Computed values

GGA-PBEsol gives Co7Ag3 (Amm2) a density of states within about 0.4 eV of the Fermi energy of 0.975 states/eV per atom, a spin polarisation near the Fermi level of -63.59 % and a maximum spin magnetic moment on a single atom of 1.676 μB.
r2SCAN meta-GGA predicts that ordered Sn₀.₆Si₀.₁Ge₀.₃ (No. 44) has a density of states within about 0.4 eV of the Fermi energy of 0.074 states/eV per atom and a mixing enthalpy with respect to Imm2 Sn₃Si₂ and Imm2 Sn₃Ge₂ of -3.094 meV atom⁻¹.
HSE06 hybrid DFT gives a neutral S vacancy (V(S)) (site 2 of 4) in InNb₆S₈ (No. 143) (calculated in a cell of 30 atoms) a density of states within about 0.4 eV of the Fermi energy of 0.235 states/eV per atom.
GGA-PBEsol predicts that a neutral Pt vacancy (V(Pt)) (site 4 of 5) in GaPd₃Pt₁₂ (No. 123) (calculated in a cell of 32 atoms) has a density of states within about 0.4 eV of the Fermi energy of 1.198 states/eV per atom.
MS-PBEl predicts that Rh₃Ti₅ (No. 193) has a density of states within about 0.4 eV of the Fermi energy of 1.081 states/eV per atom.
HSEsol gives a neutral Sr vacancy (V(Sr)) (site 2 of 5) in MgCaSr₁₄ (No. 123) (calculated in a cell of 32 atoms) a density of states within about 0.4 eV of the Fermi energy of 1.054 states/eV per atom.
GGA-PBEsol gives TaCo6Al (P4/mmm) a density of states within about 0.4 eV of the Fermi energy of 1.309 states/eV per atom, a spin polarisation near the Fermi level of -45.90 %, a maximum spin magnetic moment on a single atom of 1.316 μB, a magnetocrystalline anisotropy energy (positive for an easy axis) of 0.003 meV atom⁻¹, an E_MCA/V (easy axis positive) of 0.041 MJ/m³ and an orbital moment of the most magnetic element of 0.053 μB.
r2SCAN+SOC gives a neutral Ir vacancy (V(Ir)) (next to 8 Hf, 4 Ir and 2 Rh) in RhIr₅Hf₆ (No. 2) (calculated in a cell of 24 atoms) a density of states within about 0.4 eV of the Fermi energy of 0.489 states/eV per atom.